Simulation summary

Co3Ni intermetallic (P-6m2, no. 187) / DFT (PBEsol) / net moment 1.36 μB per atom
IrCu2Al3 intermetallic (P-3m1, no. 164) / DFT (PBEsol) / lowest optical phonon at the zone centre (negative if imaginary) 102.8 cm⁻¹ / resistivity from phonons at 300 K (in the basal plane) 10.69 μΩ cm / resistivity from phonons at 300 K (along c) 14.39 μΩ cm / electron-phonon coupling constant λ 0.343 / electrons' mean free path at 300 K 11.55 nm
Rb2TeS2 (Cmc21, no. 36), +3% isotropic strain within the (001) plane / DFT (r2SCAN) / lattice constant a 7.952 Å / lattice constant b 11.12 Å / lattice constant c 7.793 Å / density 3.495 g/cm³ / mean distance to the nearest neighbour 2.836 Å / shortest distance from Rb to its first shell of neighbours 3.447 Å
Bi3SbTe4S2 (Pm, no. 6) / r2SCAN+D3(BJ) / energy of formation -0.32 eV per atom
rubidium lithium iridium chloride (Rb2LiIrCl6) (I4/m, no. 87) / hybrid DFT (HSE06) (remark: without LO-TO splitting) / top optical phonon 334 cm⁻¹
ordered Zn0.5Cd0.5P2 (Pc, no. 7) / DFT (PBEsol) / mean electronic relative permittivity 10.27 / long-wavelength refractive index (mean over directions) 3.204
SnSi4C (Imm2, no. 44), under 4 GPa pressure / DFT (r2SCAN) / lowest optical phonon at the zone centre (negative if imaginary) 74.16 cm⁻¹
yttrium nickel zinc carbide (Y2NiZnC) (P4/mmm, no. 123) / DFT (r2SCAN) / density 5.757 g/cm³ / mean distance to the nearest neighbour 2.344 Å / lattice constant a 4.980 Å / lattice constant c 3.650 Å / mean distance from the Zn site to its 8 nearest neighbours 3.087 Å
scandium potassium telluride (ScKTe2) (P-3m1, no. 164) / DFT (PBEsol) / volume 31.7 Å³ per atom
MnCo2Ni2 intermetallic (C2/m, no. 12) / PBEsol+SOC / calculated band gap 0.00 eV
ZrMoSe3Te (P3m1), -0.5% biaxial strain in the (0001) plane / r2SCAN+rVV10 / volume 23.9 Å³ per atom
hafnium zirconium titanium sulfide (HfZrTi2S8) (P3m1, no. 156), -1% [11-20] uniaxial strain / MACE-MPA-0+D3(BJ) (machine-learned potential) / energy relative to the unstrained cell 0.911 meV/atom / uniaxial stress, positive in tension -1.441 GPa
YMgLa2 intermetallic (Fm-3m, no. 225) / optB88-vdW / lowest optical phonon at the zone centre (negative if imaginary) 87.53 cm⁻¹
titanium molybdenum tungsten carbide (Ti4MoWC4) (Pm, no. 6) / SevenNet-l3i5 (machine-learned potential) / volume 12.0 Å³ per atom
ordered Mg0.2Zn0.8O (I4/m, no. 87) / DFT (PBEsol) (remark: without LO-TO splitting) / top optical phonon 467 cm⁻¹
Ni3Co2Cu (P-3m1), on the lattice of Ti3Co2Cu / DFT (PBEsol) / lowest optical phonon at the zone centre (negative if imaginary) -38.52 cm⁻¹
Mg5Cd3S6Se2 (P3m1, no. 156) / DFT (r2SCAN) (remark: without LO-TO splitting) / top optical phonon 407 cm⁻¹
BaTeI (Immm) / TASK (remark: doubtful) / hole mass (harmonic mean over directions) 1.409 m_e
In2Al2PAs3 (C2/m, no. 12), +2.4% isotropic strain within the (001) plane / CHGNet 0.3.0 (machine-learned potential) (remark: without LO-TO splitting) / top optical phonon 278 cm⁻¹
VRbOBr2Cl2 (C2, no. 5) / WC / calculated band gap 0.79 eV
lithium hafnium sulfide (Li4HfS4) (I-42m, no. 121) / SevenNet-l3i5 (machine-learned potential) / lowest optical phonon at the zone centre (negative if imaginary) 118.4 cm⁻¹
Au2Al intermetallic (I4/mcm, no. 140) / WC (remark: doubtful) / density of states within about 0.2 eV of the Fermi level 0.212 states/eV per atom
calcium palladium fluoride (CaPdF6) (Fm-3m, no. 225) / GLLB-SC / calculated smallest direct gap 3.912 eV
barium magnesium nitride (Ba3MgN) (Pm-3m, no. 221) / HSE12+SOC / volume 36.5 Å³ per atom
tin titanium fluoride (SnTiF6) (Fm-3m, no. 225) / DFT (LDA) / calculated band gap 2.86 eV
MgSc2Cd (Fm-3m), on the lattice of MgSc2In / BLYP / density of states within about 0.2 eV of the Fermi level 1.201 states/eV per atom / mean Fermi velocity 2.185 10⁵ m/s
Te2O3F2 (P-1, no. 2) / r2SCAN+D4 / volume 14.4 Å³ per atom
AlIn3Sb2As2 (R3m, no. 160), -1.2% isotropic strain within the (0001) plane / optB86b-vdW / density of states within about 0.2 eV of the Fermi level 0.040 states/eV per atom
3R-molybdenum disulfide / MN15-L / calculated smallest direct gap 1.768 eV
PdCuZn2 intermetallic (Fm-3m, no. 225) / rSCAN / volume 13.3 Å³ per atom
Mn2Fe2PdNi intermetallic (P2/m, no. 10) / DFT (r2SCAN) (remark: doubtful: two programs disagree under PBEsol) / volume 13.2 Å³ per atom
Rb2SeO2F4 (I4/m, no. 87), at the lattice parameters of Rb2TeO2F4 / r2SCAN+D3(BJ) (remark: doubtful) / calculated band gap 3.83 eV